- Magnéli phase V₅O₉(102̄) slab, outermost layer a half-occupied layer of O, subsurface 2 O and O: DFT (r2SCAN) tensile surface stress averaged over directions 1.2 N/m
- Ti₅AlSb₂(101) slab (#140), outermost layer Ti, subsurface Sb: DFT (r2SCAN) tensile surface stress averaged over directions 1.5 N/m
- TeF₄(103) slab (#19), outermost layer a half-occupied layer of F, subsurface F (out of TeF₃), a half-occupied layer of Te₂F₂, TeF₂ (out of TeF₃), 2 F, 2 F, a half-occupied layer of F and 2 F: r²SCAN+rVV10 tensile surface stress averaged over directions 0.1 N/m
- ordered Ta₀.₂Nb₀.₈(100) slab (#87), outermost layer Nb, subsurface Nb and Ta: DFT (r2SCAN) tensile surface stress averaged over directions 2.2 N/m
- Sc₃CuO(001) slab (#63), outermost layer a half-occupied layer of O, subsurface Sc: DFT (r2SCAN) tensile surface stress averaged over directions -0.7 N/m
- Ca₂FeRhO₆(112̄) slab (#2), outermost layer a half-occupied layer of O, subsurface Ca₂FeRhO₂: DFT (r2SCAN) tensile surface stress averaged over directions 0.3 N/m
- Ba₃Lu₂O₇(101) slab (#139), outermost layer a half-occupied layer of Ba, subsurface O: DFT (r2SCAN) tensile surface stress averaged over directions 0.1 N/m
- La₃Ta₂N₆(101) slab (#139), outermost layer a half-occupied layer of La, subsurface N, La and N: DFT (r2SCAN) tensile surface stress averaged over directions 1.6 N/m
- MgInGaF₆(112̄0) slab (#149), outermost layer F, subsurface F and F: DFT (r2SCAN) tensile surface stress averaged over directions 0.2 N/m
- DyMoB₄(010) slab (#55), outermost layer B, subsurface B and Dy: DFT (r2SCAN) (remark: 4f levels left out) tensile surface stress averaged over directions -0.5 N/m
- Ca₂RhCuGa(110) slab (#44), outermost layer a half-occupied layer of Ga, subsurface Ca: DFT (r2SCAN) tensile surface stress averaged over directions 1.4 N/m
- theta-Ni₂Si(112̄0) slab, outermost layer Ni₂Si, subsurface Ni₂Si: DFT (r2SCAN) tensile surface stress averaged over directions 5.1 N/m
- Mg₂AgSn(102) slab (#123), outermost layer Mg, subsurface AgSn: DFT (r2SCAN) tensile surface stress averaged over directions 1.7 N/m
- rammelsbergite (NiAs₂), (010) surface plane, outermost layer As, subsurface Ni: DFT (r2SCAN) tensile surface stress averaged over directions 0.7 N/m
- SmCu₂Ge₂(001) slab (#139), outermost layer a half-occupied layer of Sm, subsurface Ge: DFT (r2SCAN) tensile surface stress averaged over directions 0.3 N/m
- L12 NbZn₃(111) slab (#221), outermost layer NbZn₃, subsurface NbZn₃: DFT (r2SCAN) tensile surface stress averaged over directions 1.2 N/m